Computed values

| Compound | Symmetry | System | Theory | Remark | Binding energy of interstitial argon to the vacancy excluding ZPE (positive for attraction) [eV] | Ar–vacancy binding energy (relative to interstitial Ar, positive for attraction, with r2SCAN ZPE correction) [eV] |
|---|---|---|---|---|---|---|
| Ni2Si | Pnma | Ar trapped at a vacancy of Si, Ar next to 10 Ni and 2 Si | RPBE on rescaled r2SCAN geometries | not checked against measurements; the whole cell distorts with the interstitial, so it may depend much on the cell's size; the small cell strains the interstitial, raising its energy | 4.39 | 4.39 |
| Ti2AlC | P63/mmc | Ar trapped at a vacancy of C, Ar next to 6 Ti | RPBE on rescaled r2SCAN geometries | not checked against measurements | 0.10 | 0.08 |